Simulation summary

We ran ωB97M-V/SMD//B3LYP-D4 with no outer waters on the aqueous [Sn(HO₂)₃(OH)₃]²⁻ ion (octahedral, singlet, ligand bound by 3 O, protonated at O ×3; ligand, in any protonation state: peroxide) and found that its intrinsic atomic orbital partial charge on tin is 1.88 e, its mean IAO partial charge per coordinated HO₂ is -0.71 e, its mean IAO charge of the hydroxo ligands is -0.59 e and its IAO partial charge of the most positively charged hydrogen atom is 0.387 e. When the reaction MoOI3* → MoI3* + O* on Si-terminated hexagonal MoSi2(10-11) is calculated with rev-vdW-DF2 (remark: the saddle has no imaginary mode on a rigid slab), the d(Mo–O) at the transition state for the bond being cleaved is 2.40 Å, the q_Bader(ads) at the TS is -2.00 e and the ZPE correction to the forward barrier is -0.02 eV. We ran LC-ωPBE-D3(BJ)/SMD//B3LYP-D4 on the aqueous cleavage of the Y-O bond of Y(OH)F(H2O)-OY(OH)2(H2O) (a cluster model of Y2O3) by F⁻ (3 further explicit waters, etchant at 1 mol/L, an alternative to the lowest path found, a path on which the metal first binds the new group) (remark: this method missed its lab check; the metal has fewer neighbors than in many solids, so may react far more easily than its film; the metal may hold too few waters; ωB97M-V's barriers on metals are below measured ones; forms with a further bridge, which can be much lower, were left out) and found that its effective activation Gibbs energy at 25 °C (maximum rise above the lowest preceding minimum, reactants included) is 47.4 kJ mol⁻¹. We ran r2SCAN on HSE06 geometries on a vacancy in Si (charge -1, spin 1/2, about C2v symmetry, nucleus: Si with 3 Si at 2.35 to 2.40 Å, with the most spin, mean of 2 alike) (remark: not the lowest state that a search found; the ground state is unsure; the isotropic part lacks core polarization) and found that its isotropic part of the ²⁹Si hyperfine tensor is -373 MHz and its ²⁹Si anisotropic HFCC A_aniso (A∥ = A_iso + 2A_aniso) is -24.1 MHz.